* ordered GaSb0.5P0.5 (I-42d, tetragonal), magnesium-for-gallium substitution: DD-RSH-CAM transition level above valence band (0/-1) 0.03 eV, transition level below conduction band (0/-1) 1.61 eV
* Nb2BaO6 (Pbam, orthorhombic), chlorine-for-oxygen substitution, 4h site at (0.2, 0.54, 0.5): HSE06 (remark: further charges may be stable) transition level above valence band (+1/0) 3.66 eV, transition level below conduction band (+1/0) 0.41 eV
* ordered ZnGe0.5Si0.5N2 (P21, monoclinic), germanium on the silicon site, reservoirs: phases into which the host would decompose: r2SCAN with HSE06 band edges formation energy with Fermi level in mid gap 0.16 eV
* BeNa2GeO4(001) surface (P21/c, monoclinic), O termination above Be: r2SCAN surface energy 0.49 J/m²
* Lu2O3 (Ia-3, cubic), hafnium-for-lutetium substitution, Wyckoff site 8a, x = 0, y = 0, z = 0: r2SCAN with HSE06 band edges (remark: further charges may be stable) unpaired electrons (charge +1) 0.00, unpaired electrons (charge 0) 1
* BGO (Bi4Ge3O12), native germanium interstitial: DD-RSH-CAM transition level above valence band (+4/+2) 3.14 eV, transition level below conduction band (+4/+2) 2.95 eV, transition level above valence band (+2/0) 3.58 eV, transition level below conduction band (+2/0) 2.51 eV, transition level above valence band (0/-2) 4.76 eV, transition level below conduction band (0/-2) 1.33 eV
* Pd3Se(001) surface (Cmcm, orthorhombic), half a layer of Pd termination above Pd2Se: r2SCAN surface energy 0.86 J/m²
* rock-salt SrTe (Fm-3m), interstitial Li, in the growth that favours it most: r2SCAN+rVV10 with HSE06 band edges formation energy with Fermi level in mid gap -0.36 eV
* GeSe2(010) surface (Fdd2, orthorhombic), Ge termination above Se, from the bulk band edges: r2SCAN+rVV10 ionization potential 5.82 eV
* zinc-blende SiC, arsenic-for-carbon substitution, at the chemical potential limit most favorable to the defect: r2SCAN with HSE06 band edges (remark: further charges may be stable) formation energy with Fermi level at valence band top (charge +1) 1.20 eV, formation energy with Fermi level at valence band top (charge 0) 3.39 eV
* Ba2InTaO6 (Fm-3m), (110) surface, ending in 2 O over Ba2InTaO2: r2SCAN surface energy 1.45 J/m²
* alpha-Al2O3 (R-3c, rhombohedral), nitrogen–nitrogen defect pair (N_O–N_O): r2SCAN transition level above valence band (+2/+1) 1.32 eV, transition level above valence band (+1/0) 1.52 eV, transition level above valence band (0/-1) 2.59 eV, transition level above valence band (-1/-2) 3.07 eV
* Sc3YO6(201) surface (Ia-3, cubic), O (out of 4 O) termination above Sc, ScO, O, 3 O (out of 4 O) and Y2Sc2: r2SCAN filled surface states above valence top 0.66 eV, tensile surface stress averaged over directions -0.6 N/m
* epsilon-MoO3, fluorine-for-oxygen substitution, at (0.6, 0.25, 0.18) on a 2e lattice site: r2SCAN+rVV10 with HSE06 band edges (remark: further charges may be stable) zero phonon line (hole capture at charge 0) 2.13 eV, relaxation energy (hole capture at charge 0) 0.54 eV, mean phonon energy (hole capture at charge 0) 88 meV, lower bound on the Huang Rhys factor (hole capture at charge 0) 6.2, classical barrier to nonradiative capture (hole capture at charge 0) 1.16 eV, emission peak if radiative (hole capture at charge 0) 1.59 eV
* Ir4Si5(100) surface (P21/m, monoclinic), Si termination above IrSi: r2SCAN work function 4.64 eV
* Ba2MgB2O6 (R-3m, rhombohedral), lanthanum-for-barium substitution: HSE06 transition level above valence band (+1/0) 5.27 eV, transition level below conduction band (+1/0) 1.34 eV, transition level above valence band (0/-1) 5.63 eV, transition level below conduction band (0/-1) 0.97 eV
* cubic Sc2O3 (Ia-3, cubic), magnesium–vacancy defect pair (Mg_Sc–v_Sc): r2SCAN metastable transition level above valence band (-1/-2) 1.60 eV, metastable transition level above valence band (-2/-3) 1.04 eV
* NbVO4 (C2/m), (010) surface, ending in half a plane of NbVO4 over NbVO4: r2SCAN+U surface energy 1.00 J/m²
* CrB-type AlHf(021) surface (Cmcm, orthorhombic), Al termination above Hf: r2SCAN outer atoms move out from slab middle (Al) 0.01 Å
* α-quartz SiO2, magnesium–nitrogen defect pair (Mg_Si–N_O): HSE06 (remark: Mg_Si–N_O(-3) may not be converged; Mg_Si–N_O can rearrange into a lower defect) net spin moment (charge -3) 0 μB
* WLu2O6 (P2/c, monoclinic), hydrogen interstitial: r2SCAN with HSE06 band edges zero phonon line (hole capture at charge 0) 3.65 eV, relaxation energy (hole capture at charge 0) 0.83 eV, mean phonon energy (hole capture at charge 0) 84 meV, lower bound on the Huang Rhys factor (hole capture at charge 0) 9.9, classical barrier to nonradiative capture (hole capture at charge 0) 2.39 eV, emission peak if radiative (hole capture at charge 0) 2.82 eV
* stannite HgCu2SiTe4 (I-42m, tetragonal), fluorine-for-tellurium substitution, at the chemical potential limit most favorable to the defect: r2SCAN+rVV10 with HSE06 band edges formation energy with Fermi level at valence band top (charge +1) 1.34 eV, formation energy with Fermi level at valence band top (charge -1) 2.73 eV
* DyCs2Cl5(001) surface (Pnma, orthorhombic), Cs termination above Cl and 2 Cl: r2SCAN+rVV10 (remark: 4f levels left out) tensile surface stress averaged over directions 0.1 N/m
* monoclinic HfO2, migration of the nickel interstitial, net charge 0: RPA+ on r2SCAN's orbitals (remark: this method missed its lab check) migration barrier (within the (1 0 0) plane) 2.04 eV
* C10Cl8 (P21/c, monoclinic), chlorine vacancy defect, at (0.25, 0.57, 0.26) on a 4e lattice site: DD-RSH-CAM transition level above valence band (0/-1) 3.13 eV, transition level below conduction band (0/-1) 0.97 eV
* Al8Mn4Yb(101) surface (I4/mmm, tetragonal), Al termination above Al and Mn2Al2: r2SCAN work function 4.36 eV
* BaSe3(100) surface (P-421m, tetragonal), Se termination above BaSe, from the bulk band edges: r2SCAN+rVV10 electron affinity 4.31 eV
* apatite-type V3Sr5O12F, gadolinium-for-strontium substitution, 6h site at (0.01, 0.25, 0.25): r2SCAN with HSE06 band edges (remark: further charges may be stable) emission width at 300 K (hole capture at charge 0) 0.53 eV
* Cu2InSeS2 (Cc), (001) surface, ending in half a plane of Cu over 2 S and, on the other side, ending in half a plane of Cu over In: r2SCAN mean surface energy 0.66 J/m², mean tensile surface stress averaged over directions 0.2 N/m
* ZnGaInO4 (P2/m, monoclinic), gallium–vacancy defect pair (Ga_Zn–v_Zn), ordered alloy structure: r2SCAN (remark: the host may rearrange around Ga_Zn–v_Zn(+2); a lower state of Ga_Zn–v_Zn(+2) may be missing; the host may rearrange around v_Zn(+1); a lower state of v_Zn(+1) may be missing) binding energy (positive if they attract) (Ga_Zn(+1) + v_Zn(+1) → Ga_Zn–v_Zn(+2)) 0.10 eV
* O-form P2O5, copper interstitial: r2SCAN with HSE06 band edges transition level above valence band (+2/+1) 2.12 eV, transition level below conduction band (+2/+1) 5.50 eV, transition level above valence band (+1/-1) 5.05 eV, transition level below conduction band (+1/-1) 2.57 eV
* Ta2Pt3S8 (Pbam), (100) surface, ending in S over Pt, S, S, Ta and S: r2SCAN outer atoms move out from slab middle (S) 0.01 Å